Computed values

r2SCAN on r2SCAN+rVV10 geometries predicts that a surface N atom (bonded to 2 H and Hf, and to C of the adsorbate; 1.2 Å above the adsorbate-free surface's top heavy atom) beside intact adsorbed acetic acid on aminated monoclinic HfO2(001), with 3.8 bridging NH2 and 3.8 bridging OH per nm² (coverage 0.95 per nm²) (remark: the surface is metastable, as it has a lower form; at best metastable, as a reacted form is lower; a bond of the surface opens) has an atoms-in-molecules (AIM) charge on N in the ground state of -1.19 e and a Bader charge of N with the core hole (hole charge included) of -1.24 e. r2SCAN+rVV10 gives the nickel adatom on graphene (remark: this method missed its lab check on barriers) a hopping diffusion barrier E_hop along the lowest-barrier direction of 0.256 eV. LC-ωPBE gives a C dangling bond on a top-layer C_Si antisite back-bonded to three C atoms near the polar-face SiO2/4H-SiC interface (model 4) (0.9 Å into the 4H-SiC from interface 1, the Si face, (0001), of 4H-SiC against SiO2, total charge 0, reaction: C• + H2S → C-SH + H) (remark: one path at one site in one model; the released atom ends up bonded, not free; not checked against measurements) an energy change from the isolated neutral dangling bond and gaseous H2S to the initial state of 1.36 eV, an ETS relative to neutral DB + H2S(g) of 2.33 eV and a formation energy of the final state from the neutral dangling bond and gas-phase H2S of -0.24 eV. r2SCAN+rVV10 gives Sr-Sn co-doped wurtzite GaN with 25% Sr and 25% Sn on the cation sites (zero stress, single Ga24Sr12Sn12N48 SQS, homogeneous polarization switching via the nonpolar h-BN-like phase) (remark: an electronic state is unsure) a transition-state volume per cation of 28.43 Å3 and a transition-state c/a ratio of 1.305. harmonic transition-state theory on optB88-vdW//rev-vdW-DF2 gives NH3* → NH2* + H* on Mo(110) precovered with 8.0 O/nm² (surface cell area 1.12 nm²) (remark: the same calculation in rev-vdW-DF2 missed its lab check on clean surfaces' barriers) a lg(k_fwd/s⁻¹) at 200 °C of 2.9, a lg(k_fwd/s⁻¹) at 300 °C of 4.6, a lg(k_fwd/s⁻¹) at 400 °C of 5.7 and a log10(k_rev/s⁻¹) at 300 °C, per site at unit coverages of 1.9. HSE06 at r2SCAN's lattice predicts that the carbon-carbon pair (C_O–C_Al) in α-aluminum(III) oxide in R-3c (charge +3, C1 symmetry, local vibrational mode: the 3rd highest of 4, shared by the defect's C and C) (remark: its lab check passed, but had no case like this; the structure may be metastable in r2SCAN) has a harmonic frequency ω of 1024 cm⁻¹. r2SCAN+rVV10 predicts that the wurtzite polymorph of ZnO with S substituting for 2.08 of every 100 anions (fully relaxed Zn48O47S supercell) (remark: not checked against measurements) has a kt^2 of 8.3 %. LAK on r2SCAN geometries predicts that an In atom (bonded to 6 O; 3.80 Å from the defect) at interstitial H (charge +1; as a hydroxyl; nearest metals Ga at 2.3 Å, Ga at 2.5 Å, In at 3.2 Å, Ga at 3.4 Å and In at 3.5 Å) in a-InGaZnO4 (cooling rate 270 K/ps) (remark: such values missed their lab check, which had only other elements; a learned potential made the glass; includes a lasting rearrangement of the glass) has a ¹¹⁵In NQCC (C_Q) of -139 MHz.